First-principles data

We ran DFT-HSE06 on SrGa2Sb2O7 [R32] and found that its theoretical smallest valence-to-conduction band separation at the same k-point is 4.60 eV.
When sodium magnesium cadmium phosphide (Na2MgCdP2) [Ibam] is calculated with r²SCAN+rVV10, the theoretical smallest valence-to-conduction band separation at the same k-point is 1.44 eV.
When Pb2(BO3)I [P321] is calculated with DFT-HSE06, the theoretical smallest valence-to-conduction band separation at the same k-point is 4.04 eV.
When lutetium carbide (Lu4C3) [I-43d] is calculated with DFT-HSE06, the theoretical smallest valence-to-conduction band separation at the same k-point is 1.27 eV and the crystallographic density D_x is 10.94 g/cc.
We ran DFT-HSE06 on calcium indium tin hydride (CaInSnH) [P3m1] and found that its theoretical smallest valence-to-conduction band separation at the same k-point is 1.52 eV.
When LiAlSiS4 [I-4] is calculated with DFT-HSE06, the theoretical smallest valence-to-conduction band separation at the same k-point is 4.68 eV.
We ran DFT-HSE06 on cesium gallium oxide (CsGaO2) [I-42d] and found that its theoretical smallest valence-to-conduction band separation at the same k-point is 4.95 eV.
When zinc telluride (Zn4Te5) [C2] is calculated with DFT-HSE06, the theoretical smallest valence-to-conduction band separation at the same k-point is 2.22 eV.